Computed values

r2SCAN meta-GGA predicts that a Ga atom (neighbours O at 1.84, 1.91, 1.91 and 1.92 Å; nearest metal In at 3.06 Å; 4.52 Å from the defect) at an O vacancy (charge +1; the missing O was bonded to 1 In, 1 Ga and 1 Zn; nearest metals In at 1.9 Å, Zn at 2.0 Å, Ga at 2.7 Å, Zn at 3.4 Å and Ga at 3.5 Å) in amorphous In-Ga-Zn-O (In:Ga:Zn = 1:2:1) (remark: not checked against measurements; a learned potential made the glass; it may ionize in a larger cell; this method's Ga and In couplings were 30 to 70% too small in two measured radicals; the isotropic part lacks core polarization; this form is never the stable one in HSE06) has an isotropic ⁶⁹Ga hyperfine coupling of 77.7 MHz, a principal ⁶⁹Ga hyperfine value (smallest in size) of 76.7 MHz, a principal ⁶⁹Ga hyperfine value (middle in size) of 77.0 MHz and a principal ⁶⁹Ga hyperfine value (largest in size) of 79.6 MHz.

PBE0-D3(BJ)//ωB97X-D3(BJ) predicts that the gas-phase dissociation InCl2(SMe) → InCl(SMe) + Cl (remark: not checked against measurements) has a bond dissociation energy at 0 K of 3.71 eV.

rev-vdW-DF2 on r2SCAN+rVV10 geometries gives Mo adatom on freestanding h-BN monolayer with a B vacancy, biaxially stretched by 6% (remark: not checked against measurements; leaving the opening costs more) a barrier to pass through the sheet from where it lands of 0.45 eV.

r2SCAN meta-GGA predicts that a Zn atom (bonded to 4 O and 1 H; to 4 O without the defect; 1.84 Å from the defect) at interstitial H (charge -1; as H on metal; nearest metals Ga at 1.6 Å, Zn at 1.8 Å, Zn at 2.5 Å, Ga at 2.6 Å and Zn at 2.7 Å) in InGaZnO4 (amorphous, quench rate = 3 K/ps) (remark: such values missed their lab check; a learned potential made the glass; usually not the lowest form at this charge) has a quadrupole coupling C_Q of ⁶⁷Zn of 15.2 MHz and a field-gradient asymmetry η of 0.74.

PBE0-D3(BJ)//ωB97X-D3(BJ) gives gaseous WFCl2⁺ (triplet, cation of: dichlorofluorotungsten) (remark: the singlet is spin-contaminated, so the true gap may differ much; a ground state's spin is unsure) an electronic energy of the singlet relative to the triplet of 0.14 eV.

RPBE//r2SCAN+rVV10 gives the reaction Al* + TaF5(g) → [1 Ta in Al's place, with 2 F adsorbed]* + AlF3(g) at a top Al atom (originally bonded to 3 O) on bare alpha-Al2O3(0001) (1.37 nm² slab cell) (remark: not checked against measurements) a reaction energy of the conversion of -1.61 eV.

harmonic transition-state theory on RPBE//rev-vdW-DF2 predicts that the reaction Co(tmeda)(C2H5)Cl* → Co(tmeda)(C2H4)Cl* + H* on Al/Co-terminated CoAl(110) (tmeda: tetramethylethylenediamine) (remark: a pose with a barely broken bond is lower; the program warned about an electronic state) has a log10 of the backward rate constant in s⁻¹ (300 °C, per site at unit coverages) of 1.4.

optB88-vdW//rev-vdW-DF2 gives PH2(ads) on Rh(111) (remark: the same calculation in rev-vdW-DF2 missed its lab check; some starts fell apart, so it may be short-lived) a formation energy (against PH3(g) and H2(g)) of -1.94 eV.